[HSE06] NaGe (I41/a): computed band gap = 0.0 eV
[PBEsol] tetragonal MnSi2 (I4/mmm): formation energy = -0.4 eV/atom
[r²SCAN] orthorhombic AlPS (Pnma): shear modulus = 27 GPa, Young's modulus = 63 GPa
[r²SCAN] monoclinic Cu11MnSiO4(PO4)3 (Pm): magnetic moment = 0.0 μB/atom
[r²SCAN] monoclinic ZrGe7O16 (P2), (101) facet: surface energy = 1.3 J/m2
[HSE06] orthorhombic HfSnO4 (Cmmm): volume = 12 Å³/atom
[r2SCAN+rVV10] LiLaTe2 (R-3m): computed band gap = 1.4 eV
[r2SCAN+rVV10] tetragonal LiReO2F4 (P-421m): density = 5.29 g/cm³, energy above competing phases = -31 meV/atom, cohesive energy = 4.81 eV/atom
[r2SCAN+rVV10] monoclinic Ni8PtGa18S36 (C2/m): volume = 20 Å³/atom
[r²SCAN] rhombohedral ordered In0.5Al0.5F3 (R-3): bulk modulus = 30 GPa
[r²SCAN] Y2Ni2O7 (Fd-3m), (110) surface, no spin: ionization potential = 5.7 eV
[r²SCAN] CaSn (Cmcm), (111) surface: surface energy = 0.6 J/m2
[r²SCAN] Ti7Al13 (Pmmm), (010) surface: surface energy = 1.9 J/m2
[r²SCAN] hexagonal Ba2HfTaO6 (P63/mmc), (10-11) facet (remark: perhaps lowered by a distortion): surface energy = 1.4 J/m2
[r2SCANh] orthorhombic EuSc22HfTe12S24 (Pmm2): formation energy = -2.0 eV/atom
[HSE06] orthorhombic Cr3Si2O8 (Cmce): volume = 10 Å³/atom
[r²SCAN] ScNiGe3 (Cmmm): formation energy = -0.5 eV/atom
[r²SCAN] orthorhombic Pd5Au4In (Cmmm): magnetic moment = 0.0 μB/atom
[r²SCAN] Ba12BiV7O32 (Cm), neutral O vacancy, O-rich: formation energy = 0.4 eV
[r²SCAN] half-Heusler MgPdSb (F-43m), (110) surface (remark: on (110), nearest to Pd): barrier to splitting gaseous H2 in r2SCAN = 0.14 eV, transition-state energy for splitting H2 in r2SCAN = 0.14 eV, energy of H2's fragments side by side in r2SCAN = -0.10 eV
[r²SCAN] BiAuCl4 (P4122): magnetic moment = 0.0 μB/atom
[r²SCAN] La12PuW5O36 (P-1): largest atomic moment = 1.97 μB, magnetisation = 0.03 T
[r²SCAN] cubic Th3N4 (I-43d): density = 11.20 g/cm³, cohesive energy = 7.02 eV/atom [measured: Th3N4 (rhombohedral, R-3m): density = 10.5 g/cm³ (theoretical (full) density)]
[r²SCAN] Ta2Ru (P4/mmm): magnetic moment = 0.0 μB/atom